{"compound": "NbAu3Te4", "space_group": "P-43m", "system": "temperature: 900, bands: hse06, doping: 19", "method": "Boltzmann transport with scattering in proportion to the density of states (r2SCAN's bands fitted to HSE06's, with spin-orbit coupling)", "thermoelectric power for 10¹⁹ electrons/cm³ at 900 K in the DOS scattering model [μV/K]": -606, "S (p = 10¹⁹ cm⁻³, T = 900 K, 1/τ ∝ DOS) [μV/K]": 302}
{"compound": "Ga3AgSb2Te2", "space_group": "P-4m2", "system": "temperature: 900, bands: hse06, doping: 19", "method": "Boltzmann transport with scattering in proportion to the density of states (r2SCAN's bands fitted to HSE06's, with spin-orbit coupling)", "thermoelectric power for 10¹⁹ electrons/cm³ at 900 K in the DOS scattering model [μV/K]": -78, "S (p = 10¹⁹ cm⁻³, T = 900 K, 1/τ ∝ DOS) [μV/K]": -48}
{"compound": "LiTlS", "space_group": "P4/nmm", "system": "temperature: 900, bands: hse06, doping: 19", "method": "Boltzmann transport with scattering in proportion to the density of states (r2SCAN's bands fitted to HSE06's, with spin-orbit coupling)", "thermoelectric power for 10¹⁹ electrons/cm³ at 900 K in the DOS scattering model [μV/K]": -372, "S (p = 10¹⁹ cm⁻³, T = 900 K, 1/τ ∝ DOS) [μV/K]": 405}
{"compound": "LaNa6Sb3", "space_group": "R-3m", "system": "temperature: 900, bands: hse06, doping: 19", "method": "Boltzmann transport with scattering in proportion to the density of states (r2SCAN's bands fitted to HSE06's, with spin-orbit coupling)", "thermoelectric power for 10¹⁹ electrons/cm³ at 900 K in the DOS scattering model [μV/K]": -441, "S (p = 10¹⁹ cm⁻³, T = 900 K, 1/τ ∝ DOS) [μV/K]": 402}
{"compound": "Ba3Al2Sb4", "space_group": "Pnma", "system": "temperature: 900, doping: 19", "method": "scattering in proportion to the density of states in r2SCAN with spin-orbit coupling", "thermoelectric power for 10¹⁹ electrons/cm³ at 900 K in the DOS scattering model [μV/K]": -411, "S (p = 10¹⁹ cm⁻³, T = 900 K, 1/τ ∝ DOS) [μV/K]": 287}
{"compound": "ordered Cu3Ta0.5Nb0.5Te4", "space_group": "F-43m", "system": "temperature: 900, bands: hse06, doping: 19", "method": "Boltzmann transport with scattering in proportion to the density of states (r2SCAN's bands fitted to HSE06's, with spin-orbit coupling)", "thermoelectric power for 10¹⁹ electrons/cm³ at 900 K in the DOS scattering model [μV/K]": -478, "S (p = 10¹⁹ cm⁻³, T = 900 K, 1/τ ∝ DOS) [μV/K]": 349}